DFT-PBE gives bcc iron in Im3̄m, #229 a bulk modulus of 192 GPa. As measured, it has a bulk modulus of 160 GPa (approximate value).
MACE-MPA-0 (machine-learned potential) predicts that Ir₂WTi in P4/mmm, #123 has a bulk modulus of 254 GPa.